DFT results

Crystal  Space group  System  Method  Remark  Valence band maximum below the vacuum level [eV]
ordered Zr₀.₅Ti₀.₅I₂  Cm  2D slab, number of layers: 3  rVV10  doubtful  4.14